DFT results

Crystal	Space group	Method	Remark	Result
PdSiSeS₂	C2/m, #12	r²SCAN+rVV10	-	second-order elastic constant C44 18.7 GPa; second-order elastic constant C55 3.7 GPa; second-order elastic constant C66 6.7 GPa; second-order elastic constant C15 0.3 GPa; second-order elastic constant C25 -0.3 GPa; second-order elastic constant C35 -0.3 GPa
C₁₁H₄O₃S₂	P2₁, #4	r²SCAN+rVV10	-	second-order elastic constant C11 20.4 GPa; second-order elastic constant C12 9.4 GPa; second-order elastic constant C13 7.9 GPa; second-order elastic constant C22 53.8 GPa; second-order elastic constant C23 10.7 GPa; second-order elastic constant C33 19.9 GPa
quadruple perovskite SmCu₃Fe₄O₁₂	-	r²SCAN+U	-	second-order elastic constant C11 348 GPa; second-order elastic constant C12 141 GPa; second-order elastic constant C44 104 GPa
C12H10Cl2HgN2O4	P-1	r²SCAN+rVV10	-	second-order elastic constant C44 13.3 GPa; second-order elastic constant C55 4.9 GPa; second-order elastic constant C66 8.9 GPa; second-order elastic constant C14 -4.4 GPa; second-order elastic constant C15 1.7 GPa; second-order elastic constant C16 -1.9 GPa
NiPt3Zn2	P4/mmm	r2SCAN meta-GGA	elastically unstable	second-order elastic constant C11 140 GPa; second-order elastic constant C12 273 GPa; second-order elastic constant C13 185 GPa; second-order elastic constant C33 283 GPa; second-order elastic constant C44 98.6 GPa; second-order elastic constant C66 123 GPa
Sr3Au8	Immm	r2SCAN meta-GGA	-	second-order elastic constant C11 56.5 GPa; second-order elastic constant C12 47.7 GPa; second-order elastic constant C13 49.7 GPa; second-order elastic constant C22 104 GPa; second-order elastic constant C23 91.3 GPa; second-order elastic constant C33 124 GPa
Mg₂AlSi	P2₁/m, #11	r2SCAN meta-GGA	-	second-order elastic constant C11 112 GPa; second-order elastic constant C12 36.6 GPa; second-order elastic constant C13 50.7 GPa; second-order elastic constant C22 146 GPa; second-order elastic constant C23 26.0 GPa; second-order elastic constant C33 60.0 GPa
La2MgZrO6	P21/c	r2SCAN meta-GGA	-	second-order elastic constant C11 272 GPa; second-order elastic constant C12 103 GPa; second-order elastic constant C13 106 GPa; second-order elastic constant C22 225 GPa; second-order elastic constant C23 98.2 GPa; second-order elastic constant C33 231 GPa
NiCu₄ZnAl₂	P4/mmm, #123	r2SCAN meta-GGA	-	second-order elastic constant C11 176 GPa; second-order elastic constant C12 129 GPa; second-order elastic constant C13 145 GPa; second-order elastic constant C33 168 GPa; second-order elastic constant C44 93.5 GPa; second-order elastic constant C66 102 GPa
Ta4CoAl	P4/mcc	r2SCAN meta-GGA	-	second-order elastic constant C11 327 GPa; second-order elastic constant C12 161 GPa; second-order elastic constant C13 113 GPa; second-order elastic constant C33 394 GPa; second-order elastic constant C44 105 GPa; second-order elastic constant C66 110 GPa
BaHfTe₃	Pnma, #62	r²SCAN+rVV10	-	second-order elastic constant C11 46.3 GPa; second-order elastic constant C12 27.4 GPa; second-order elastic constant C13 32.6 GPa; second-order elastic constant C22 77.5 GPa; second-order elastic constant C23 23.2 GPa; second-order elastic constant C33 68.0 GPa
K2Sc2NpSe6	C2/m	r²SCAN+rVV10	-	second-order elastic constant C46 6.9 GPa